{"compound": "trigonal Mg6 S1 Se5", "space_group": "P3m1, No. 156", "method": "PBE", "density [g/cm³]": 3.024, "mean distance to the nearest neighbour [Å]": 2.556, "lattice constant a [Å]": 4.219, "lattice constant c [Å]": 20.40, "mean distance from the Mg site to its 4 nearest neighbours [Å]": 2.573}
{"compound": "tetragonal ordered Hf0.5Ti0.5O2", "space_group": "I-4m2, No. 119", "system": "+3% [001] uniaxial strain, lateral dimensions fixed", "method": "PBEsol", "energy relative to the unstrained cell [meV/atom]": 7.025, "uniaxial stress, positive in tension [GPa]": 6.302}
{"compound": "gallium(II) telluride", "system": "two-dimensional structure, fixed GaSe cell", "method": "PBEsol", "electron effective mass [electron masses]": 0.27}
{"compound": "tetragonal Au1 Mn2 Ni1", "space_group": "P4/mmm, No. 123", "method": "PET-OMat-S (machine-learned potential)", "remark": "without LO-TO splitting", "highest zone-center phonon [cm⁻¹]": 229}
{"compound": "orthorhombic Mo6 W1", "space_group": "Fmmm, No. 69", "system": "+2.25% isotropic strain within the (001) plane", "method": "PBEsol", "density of states within about 0.2 eV of the Fermi level [states/eV per atom]": 0.576, "energy relative to the unstrained cell [meV/atom]": 20.85, "mean in-plane stress, positive in tension [GPa]": 9.547}
{"compound": "trigonal ordered ZrS0.5Se1.5", "space_group": "P3m1, No. 156", "method": "PBE+D3(BJ)", "remark": "doubtful", "density of states within about 0.2 eV of the Fermi level [states/eV per atom]": 0.208}
{"compound": "Ge1 S1 Se1", "system": "two-dimensional structure, fixed SnSSe cell", "method": "TPSS", "ionization energy [eV]": 6.30}
{"compound": "hexagonal hafnium mononitride", "space_group": "P6_3/mmc, No. 194", "system": "+3% isotropic strain within the (0001) plane", "method": "PBE", "remark": "doubtful: the k-mesh, or the interpolation on it, may be too coarse", "density of states within about 0.2 eV of the Fermi level [states/eV per atom]": 0.244, "mean Fermi velocity [10⁵ m/s]": 5.128}
{"compound": "Al2NP", "space_group": "P-6m2", "method": "r2SCAN+rVV10", "electron effective mass [electron masses]": 0.16}
{"compound": "tetragonal Nb4 Si1 V1", "space_group": "P4/mcc, No. 124", "method": "MACE-MPA-0 (machine-learned potential)", "shear modulus (Hill average) [GPa]": 45.62, "Young's modulus (Hill average) [GPa]": 124.5, "elastic constant C11 [GPa]": 184.8, "elastic constant C12 [GPa]": 121.4, "elastic constant C13 [GPa]": 141.0, "elastic constant C33 [GPa]": 206.3}
{"compound": "orthorhombic ordered W0.25Mo0.75S2", "space_group": "Imm2, No. 44", "system": "-1% isotropic strain within the (010) plane", "method": "PBE+D3(BJ)", "remark": "doubtful", "electron effective mass [electron masses]": 0.54}
{"compound": "tetragonal Hf1 Nb1 O4", "space_group": "P-4m2, No. 115", "system": "ε_[001] = +3.6%, uniaxial", "method": "PET-OMAD-S (machine-learned potential)", "energy relative to the unstrained cell [meV/atom]": 10.59, "uniaxial stress, positive in tension [GPa]": 8.376}